Simulation summary

Formula & Space group & System & Functional & CBM depth below vacuum [eV] \\
\hline
SrSn4Te5 & Immm & (103) surface, ending in half a plane of SrTe over SnTe, from the bulk band edges & HSE & 3.39 \\
Cu1 In1 S1 Te1 & I2$_{1}$2$_{1}$2$_{1}$ & (011) surface plane, half a layer of S termination above Cu, from the bulk band edges & HSE & 4.68 \\
AgZn2AlSe4 & I-42m & (110) surface, ending in AgAlSe2 over Se, from the bulk band edges & HSE & 3.99 \\
Sc2GeO5 & C2/c & (110) surface, ending in O over Ge, from the bulk band edges & HSE & 2.58 \\